Calculated properties

Task: estimate the DFT (PBE) result for Ga$_{3}$InAl$_{2}$P$_{6}$ (space group Cm, monoclinic) (remark: doubtful: it includes the strain energy of another functional's geometry).
Answer: energy of mixing from InGaP2 and AlGaP2 in the Cm structure 1.174 meV/atom